non-crystalline InGaZnO₄, O atom (bonded to 2 In and 2 Zn; 3.44 Å from the defect) at interstitial H (charge -1; as a hydroxyl; nearest metals Zn at 2.4 Å, Zn at 2.6 Å, In at 2.8 Å, In at 2.8 Å and In at 2.9 Å); r2SCAN meta-GGA (remark: not checked against measurements; a learned potential made the glass; it may ionize in a larger cell; metals trap two of the electrons, and in HSE06 such forms are almost never as stable as charge +1; without the cell's charged background, about 0.2 eV higher per unit of positive charge; with the core hole its sign may differ); O 1s binding energy shift without final-state effects, relative to the O average in the defect-free film: -0.30 eV; O 1s binding energy shift without final-state effects, relative to the same atom in the absence of the defect: 0.08 eV